Calculated properties

r²SCAN+rVV10 run on NH₂-terminated α-cristobalite SiO₂(101) (4.9 NH₂/nm²), (dimethylamino)trimethylsilane adsorbed, 1.63 nm² surface unit cell (remark: not checked against measurements; the slab has a lower form; the surface is metastable, as it has a lower form) finished: ΔE_ads for the molecularly adsorbed state (negative = stable) = -0.66 eV
optB88-vdW//r²SCAN+rVV10 run on amorphous Si₃N₄, surface groups: 4.3 NH₂/nm² + 4.3 NH/nm², (dimethylamino)dimethyl(3,3,3-trifluoropropyl)silane adsorbed, 1.16 nm² surface unit cell (remark: not checked against measurements; one patch of a glass that a learned potential made; the slab has a lower form) finished: ΔE_ads for the molecularly adsorbed state (negative = stable) = -1.06 eV
r²SCAN+rVV10 run on Ru (0001), bare, bis(ethylcyclopentadienyl)ruthenium adsorbed on a full inhibitor layer of hexanethiol (bound by HexSH → C6H13S* + ½ H2; 5.7 per nm²), 1.57 nm² surface unit cell (remark: not checked against measurements) finished: ΔE_ads for the molecularly adsorbed state (negative = stable) = -0.41 eV